{"formula": "MgBi2ZrO6", "sg": "No. 148", "xc": "DFT-PBEsol", "conduction-band effective mass [m₀]": 0.50}
{"formula": "CaBi2S2O2", "sg": "No. 8", "xc": "DFT (LDA)", "conduction-band effective mass [m₀]": 0.38}
{"formula": "BiSbO4", "sg": "No. 88", "xc": "DFT-PBEsol", "conduction-band effective mass [m₀]": 0.74}
{"formula": "CuHg2GaSe4", "sg": "No. 82", "xc": "DFT-HSE06", "conduction-band effective mass [m₀]": 0.04}